DFT results

According to HSE06-D3(BJ)//r2SCAN+rVV10, the reaction O-Hf(C5H5)(NMe2)2* + H2O → O-Hf(C5H5)(NMe2)(OH)* + HNMe2 (co-reactant's ligand exchange; following O-H* + HfCp(NMe2)3 → O-Hf(C5H5)(NMe2)2* + HNMe2; the grafted Hf is bonded to two O and one OH of the surface) on monoclinic ZrO2(001) ALD starting surface with 7.5 bridging hydroxyls (OH) per nm² (1.07 nm² surface cell) (remark: r2SCAN+rVV10 missed its lab check on barriers; a higher saddle may lie on the way; the barrier may be largely the molecule's release from another site; the saddle may be that of another motion) has an activation energy from the adsorbed state of 0.93 eV, an apparent activation energy (TS relative to the separated reactants) of 0.08 eV and a ΔE‡_rev (adsorbed products) of 0.73 eV.
According to PBEsol ΔSCF on r2SCAN+rVV10 geometries, a C atom (in C8H10O2Ru; bonded to 3 C and Ru; one of 2 alike) of the adsorbed product of the step Ru(dmbd)(CO)3 → Ru(dmbd)(CO)2* + CO* (dmbd = 2,3-dimethylbutadiene) on (2×2) phase of fcc-site O on Pt(111) at 1/4 ML coverage (at a coverage of 0.94/nm²) (remark: its lab check passed, but had no case like this; the program warned about the relaxation's electronic state; the product may have lower forms) has a C 1s binding energy (referenced to the Fermi level, calibrated to one measured line) of 284.81 eV.
At the r2SCAN molecular dynamics level, one impact of a neutral 5 eV Cl atom on fluorinated (-111)-oriented surface of monoclinic-phase HfO2 with fluorine at 18.3 atoms per square nanometre (incident along the surface normal, aim point 0.1 Å from the topmost Hf, trajectory 0.54 Å from F (1.8 Å above the top) and 0.10 Å from a top Hf, T = 0 K, depth measured down from the topmost host atom (negative above)) (remark: the total energy wasn't well conserved; one trajectory, not a mean) shows a ΔE_pot at 104.8 fs of 3.30 eV, a ΔE_pot at 140.8 fs of 2.85 eV, a ΔE_pot at 249.6 fs of 2.15 eV, a ΔE_pot at 363.6 fs of 1.84 eV, a ΔE_pot at 441.6 fs of 1.41 eV and a ΔE_pot at 567.6 fs of 1.25 eV.
At the optB86b-vdW level, a bilayer of α-In2Se3-type In2S3 (fourfold side down) on α-In2Se3-type In2S3 (fourfold side up) midway between AcBbA BcCaB and AcBbA CaAbC stacking (+4% equibiaxial strain, bottom-up stacking notation, uppercase anions) (remark: not checked against measurements) shows a total energy with respect to the AcBbA BcCaB configuration of 28.73 meV per unit cell and a perpendicular distance between facing atomic planes of neighbouring layers of 3.040 Å.